r2SCAN run on Hg2Be2S3Te [#99] finished: reflectance R at λ = 589 nm = 35.22 %, real refractive index (589 nm) = 1.756, imaginary refractive index (589 nm) = 1.802, real refractive index (193 nm) = 1.994, imaginary refractive index (193 nm) = 2.155